Computed values

Ge₂S₃Sb [P2₁/m, No. 11] (at T = 600 K) was studied in r²SCAN+rVV10 (remark: metallic, and in good metals electrons carry most of the heat; the lattice part leaves out scattering by electrons, so may be too high), where its κ_lat equals 1.1 W/m·K, its lattice thermal conductivity κ_pure of isotopically pure material equals 1.1 W/m·K, its lattice contribution to the thermal conductivity with 100 nm grains equals 0.97 W/m·K, its lattice thermal diffusivity αL equals 0.62 mm²/s, its volumetric heat capacity at constant volume equals 1.73 MJ/(m³ K) and its heat-capacity-weighted anharmonic phonon linewidth as a percentage of frequency equals 7.2.

B₆BrK₃O₁₀ [R3m, No. 160] (at T = 600 K) was studied in r2SCAN meta-GGA, where its κL along a equals 1.6 W/m·K, its κL,b equals 1.6 W/m·K and its lattice thermal conductivity along the c axis equals 1.4 W/m·K.

chalcopyrite AlAs₂Ga (at T = 600 K) was studied in r2SCAN meta-GGA, where its κL along a equals 18 W/m·K, its κL,b equals 18 W/m·K and its lattice thermal conductivity along the c axis equals 17 W/m·K.

GaIrLaO₆ [P3̄1c, No. 163] (at T = 600 K) was studied in r2SCAN meta-GGA, where its κL along a equals 2.1 W/m·K, its κL,b equals 2.1 W/m·K and its lattice thermal conductivity along the c axis equals 1.8 W/m·K.

K₂O₉Si₄ [P6₃/m, No. 176] (at T = 300 K) was studied in r2SCAN meta-GGA, where its κ_lat equals 4.7 W/m·K, its lattice thermal conductivity κ_pure of isotopically pure material equals 4.7 W/m·K, its lattice contribution to the thermal conductivity with 100 nm grains equals 3.8 W/m·K, its lattice thermal diffusivity αL equals 2.1 mm²/s, its volumetric heat capacity at constant volume equals 2.23 MJ/(m³ K) and its heat-capacity-weighted anharmonic phonon linewidth as a percentage of frequency equals 1.7.

Within r2SCAN meta-GGA, K₆O₅Pb₂ [P1̄, No. 2] (at T = 300 K) is found to have a κL along a of 0.92 W/m·K, a κL,b of 1.1 W/m·K and a lattice thermal conductivity along the c axis of 1.0 W/m·K.

Within r²SCAN+U, MnGa2TeO8 [Cmmm] (at 600 K) is found to have a κL along a of 11 W/m·K, a κL,b of 6.0 W/m·K and a lattice thermal conductivity along the c axis of 13 W/m·K.

Within r2SCAN meta-GGA, Cu2Ge3O8 [C2/m] (at 300 K) is found to have a κ_lat of 11 W/m·K, a lattice thermal conductivity κ_pure of isotopically pure material of 11 W/m·K, a lattice contribution to the thermal conductivity with 100 nm grains of 6.4 W/m·K, a lattice thermal diffusivity αL of 3.7 mm²/s, a volumetric heat capacity at constant volume of 2.92 MJ/(m³ K) and a heat-capacity-weighted anharmonic phonon linewidth as a percentage of frequency of 1.8.

TeV [P4/nmm, No. 129] (at T = 300 K) was studied in r²SCAN+rVV10, where its κ_lat equals 9.1 W/m·K, its lattice thermal conductivity κ_pure of isotopically pure material equals 9.3 W/m·K, its lattice contribution to the thermal conductivity with 100 nm grains equals 5.8 W/m·K, its lattice thermal diffusivity αL equals 6.0 mm²/s, its volumetric heat capacity at constant volume equals 1.52 MJ/(m³ K) and its heat-capacity-weighted anharmonic phonon linewidth as a percentage of frequency equals 0.80.

Within r2SCAN meta-GGA, Y2O2(CN2) [P-3m1] (at 300 K) is found to have a κL along a of 11 W/m·K, a κL,b of 11 W/m·K and a lattice thermal conductivity along the c axis of 6.2 W/m·K.

AgLaTe₂ [P2₁/c, No. 14] (at T = 300 K) was studied in r²SCAN+rVV10, where its κ_lat equals 1.0 W/m·K, its lattice thermal conductivity κ_pure of isotopically pure material equals 1.0 W/m·K, its lattice contribution to the thermal conductivity with 100 nm grains equals 0.76 W/m·K, its lattice thermal diffusivity αL equals 0.74 mm²/s, its volumetric heat capacity at constant volume equals 1.37 MJ/(m³ K) and its heat-capacity-weighted anharmonic phonon linewidth as a percentage of frequency equals 4.0.

BiGaPt₂Zr₂ [I4̄2d, No. 122] (at T = 600 K) was studied in r2SCAN meta-GGA, where its κL along a equals 4.3 W/m·K, its κL,b equals 4.3 W/m·K and its lattice thermal conductivity along the c axis equals 4.1 W/m·K.

Within r²SCAN+rVV10, FeOCl-type BrNTi (at T = 300 K) is found to have a κ_lat of 10 W/m·K, a lattice thermal conductivity κ_pure of isotopically pure material of 11 W/m·K, a lattice contribution to the thermal conductivity with 100 nm grains of 6.7 W/m·K, a lattice thermal diffusivity αL of 5.7 mm²/s, a volumetric heat capacity at constant volume of 1.83 MJ/(m³ K) and a heat-capacity-weighted anharmonic phonon linewidth as a percentage of frequency of 2.0.

Within r2SCAN meta-GGA, NbO₄Rh [P2/c, No. 13] (at T = 300 K) is found to have a κL along a of 12 W/m·K, a κL,b of 11 W/m·K and a lattice thermal conductivity along the c axis of 20 W/m·K.

Within r2SCAN meta-GGA, AlGaN₂ [P3m1, No. 156] (at T = 300 K) is found to have a κL along a of 210 W/m·K, a κL,b of 210 W/m·K and a lattice thermal conductivity along the c axis of 130 W/m·K.

Ag₂MgS₄Sn [P4̄2m, No. 111] (at T = 300 K) was studied in r2SCAN meta-GGA, where its κ_lat equals 1.1 W/m·K, its lattice thermal conductivity κ_pure of isotopically pure material equals 1.1 W/m·K, its lattice contribution to the thermal conductivity with 100 nm grains equals 0.90 W/m·K, its lattice thermal diffusivity αL equals 0.70 mm²/s, its volumetric heat capacity at constant volume equals 1.59 MJ/(m³ K) and its heat-capacity-weighted anharmonic phonon linewidth as a percentage of frequency equals 5.7.

Within r2SCAN meta-GGA, In₄MgMnS₈ [R3m, No. 160] (at T = 300 K) is found to have a κL along a of 5.1 W/m·K, a κL,b of 5.1 W/m·K and a lattice thermal conductivity along the c axis of 5.3 W/m·K.

As₄BeGe₂Zn [I4̄, No. 82] (at T = 300 K) was studied in r2SCAN meta-GGA, where its κL along a equals 29 W/m·K, its κL,b equals 29 W/m·K and its lattice thermal conductivity along the c axis equals 26 W/m·K.

Within r²SCAN+rVV10, Ba₃SSe₂ [Immm, No. 71] (at T = 600 K) is found to have a κL along a of 2.5 W/m·K, a κL,b of 2.6 W/m·K and a lattice thermal conductivity along the c axis of 2.4 W/m·K.

Within r²SCAN+U, Ni3(AsO4)2 [Cmce] (at 600 K) is found to have a κ_lat of 7.0 W/m·K, a lattice thermal conductivity κ_pure of isotopically pure material of 7.0 W/m·K, a lattice contribution to the thermal conductivity with 100 nm grains of 4.9 W/m·K, a lattice thermal diffusivity αL of 2.0 mm²/s, a volumetric heat capacity at constant volume of 3.59 MJ/(m³ K) and a heat-capacity-weighted anharmonic phonon linewidth as a percentage of frequency of 3.0.

Ba₃F₂Mn₂O₁₄V₄ [C2/m, No. 12] (at T = 300 K) was studied in r²SCAN+U, where its κ_lat equals 1.8 W/m·K, its lattice thermal conductivity κ_pure of isotopically pure material equals 1.8 W/m·K, its lattice contribution to the thermal conductivity with 100 nm grains equals 1.5 W/m·K, its lattice thermal diffusivity αL equals 0.80 mm²/s, its volumetric heat capacity at constant volume equals 2.19 MJ/(m³ K) and its heat-capacity-weighted anharmonic phonon linewidth as a percentage of frequency equals 3.3.

ZnCo2S4 [Fd-3m] (at 600 K) was studied in r2SCAN meta-GGA, where its κ_lat equals 12 W/m·K, its lattice thermal conductivity κ_pure of isotopically pure material equals 13 W/m·K, its lattice contribution to the thermal conductivity with 100 nm grains equals 7.0 W/m·K, its lattice thermal diffusivity αL equals 4.9 mm²/s, its volumetric heat capacity at constant volume equals 2.53 MJ/(m³ K) and its heat-capacity-weighted anharmonic phonon linewidth as a percentage of frequency equals 1.1.

CoF₆Mg [R3̄, No. 148] (at T = 600 K) was studied in r²SCAN+U, where its κL along a equals 3.7 W/m·K, its κL,b equals 3.7 W/m·K and its lattice thermal conductivity along the c axis equals 4.9 W/m·K.

Within r2SCAN meta-GGA, KLa2NbO6 [C2/m] (at 300 K) is found to have a κL along a of 3.9 W/m·K, a κL,b of 4.6 W/m·K and a lattice thermal conductivity along the c axis of 3.1 W/m·K.

Within r2SCAN meta-GGA, Ac₂O₂Se [P3̄m1, No. 164] (at T = 600 K) is found to have a κL along a of 5.2 W/m·K, a κL,b of 5.2 W/m·K and a lattice thermal conductivity along the c axis of 3.6 W/m·K.

Within r2SCAN meta-GGA, Ba₂CaO₆W [C2/m, No. 12] (at T = 300 K) is found to have a κ_lat of 1.3 W/m·K, a lattice thermal conductivity κ_pure of isotopically pure material of 1.3 W/m·K, a lattice contribution to the thermal conductivity with 100 nm grains of 1.3 W/m·K, a lattice thermal diffusivity αL of 0.57 mm²/s, a volumetric heat capacity at constant volume of 2.28 MJ/(m³ K) and a heat-capacity-weighted anharmonic phonon linewidth as a percentage of frequency of 5.8.

Ba2GeO4 [P21/c] (at 300 K) was studied in r2SCAN meta-GGA, where its κ_lat equals 0.97 W/m·K, its lattice thermal conductivity κ_pure of isotopically pure material equals 0.97 W/m·K, its lattice contribution to the thermal conductivity with 100 nm grains equals 0.88 W/m·K, its lattice thermal diffusivity αL equals 0.49 mm²/s, its volumetric heat capacity at constant volume equals 2.00 MJ/(m³ K) and its heat-capacity-weighted anharmonic phonon linewidth as a percentage of frequency equals 6.0.

AlGaSe₆Zn₃ [R3, No. 146] (at T = 600 K) was studied in r2SCAN meta-GGA, where its κL along a equals 2.9 W/m·K, its κL,b equals 2.9 W/m·K and its lattice thermal conductivity along the c axis equals 3.3 W/m·K.

CaWO4 [I41/a] (at 300 K) was studied in r2SCAN meta-GGA, where its κL along a equals 2.9 W/m·K, its κL,b equals 2.9 W/m·K and its lattice thermal conductivity along the c axis equals 2.6 W/m·K. Experiment gives CaWO4 (I41/a) a thermal conductivity of 4.6 W/(m K) (single crystal).

C₂FeO₆Zn [P1̄, No. 2] (at T = 600 K) was studied in r²SCAN+U, where its κ_lat equals 3.0 W/m·K, its lattice thermal conductivity κ_pure of isotopically pure material equals 3.0 W/m·K, its lattice contribution to the thermal conductivity with 100 nm grains equals 2.7 W/m·K, its lattice thermal diffusivity αL equals 0.83 mm²/s, its volumetric heat capacity at constant volume equals 3.58 MJ/(m³ K) and its heat-capacity-weighted anharmonic phonon linewidth as a percentage of frequency equals 4.2.

Within r²SCAN+rVV10, BaGd₂Se₄ [Pnma, No. 62] (at T = 600 K) is found to have a κ_lat of 1.1 W/m·K, a lattice thermal conductivity κ_pure of isotopically pure material of 1.2 W/m·K, a lattice contribution to the thermal conductivity with 100 nm grains of 0.97 W/m·K, a lattice thermal diffusivity αL of 0.81 mm²/s, a volumetric heat capacity at constant volume of 1.41 MJ/(m³ K) and a heat-capacity-weighted anharmonic phonon linewidth as a percentage of frequency of 3.0.

AlB2-type B₂Mn [P6/mmm, No. 191] (at T = 600 K) was studied in r2SCAN meta-GGA (remark: metallic, and in good metals electrons carry most of the heat; by PBEsol, their part is 27 W/(m K) at 300 K; the lattice part leaves out scattering by electrons, so may be too high), where its κL along a equals 36 W/m·K, its κL,b equals 36 W/m·K and its lattice thermal conductivity along the c axis equals 21 W/m·K.